beta-gallium oxide (space group C2/m), C interstitial, charge +3, spin 1/2, about Cs symmetry, nucleus: Ga with 4 O at 1.79 to 1.97 Å, 2.4 Å from the atom with the most spin, mean of 2 alike | PBEsol on HSE06 geometries (remark: this charge is never the stable one) | C_Q(⁶⁹Ga): 41.8 MHz | spin density integrated over the atom's Voronoi cell: 0.013 electrons
wurtzite GaN (space group P63mc), Al on Ga's site next to interstitial N, charge +2, spin 1/2, about C1 symmetry, nucleus: Ga with 4 N at 1.89 to 2.06 Å, 2.84 Å from the atom with the most spin | DD-PBE0 on HSE06 geometries | C_Q(⁶⁹Ga): 66.3 MHz | spin density integrated over the atom's Voronoi cell: 0.040 electrons
monoclinic InGaZnO4 (IGZO) (space group P2/m), defect pair of a Zn vacancy and a substitutional Hf impurity at the In site, Ga and Zn ordered in rows, charge 0, spin 1/2, on the In site with 6 O at a mean 2.19 Å, about C1 symmetry, nucleus: Ga with 4 O at 1.84 to 1.88 Å, 2.42 Å from the atom with the most spin | DD-PBE0 on HSE06 geometries (remark: this charge is never the stable one; the sign means little, as η is near 1) | C_Q(⁶⁹Ga): 14.5 MHz